{"formula": "K2NiF4-type SrLaCoO4(1 1 0)", "sg": "I4mm, tetragonal", "case": "outermost layer a half layer of O, subsurface SrLaCoO2, from the bulk band edges", "xc": "DFT-HSE06", "conduction band minimum below the vacuum level [eV]": 3.70}
{"formula": "AgCuIn2Se4(1 0 1)", "sg": "I-42m, tetragonal", "case": "outermost layer a half layer of Cu, subsurface Se", "xc": "r²SCAN+rVV10", "average surface stress (f_xx + f_yy)/2 (positive in tension) [N/m]": 0.6}
{"formula": "C12H6KN4O2S(0 1 0)", "sg": "P2_1/m, monoclinic", "case": "outermost layer O, subsurface KC12N4H6S, from the bulk band edges", "xc": "r²SCAN+rVV10", "conduction band minimum below the vacuum level [eV]": 4.49}
{"formula": "cubic BAs(1 0 0)", "case": "outermost layer a half layer of As, subsurface B, from the bulk band edges", "xc": "DFT-r2SCAN", "conduction band minimum below the vacuum level [eV]": 3.78}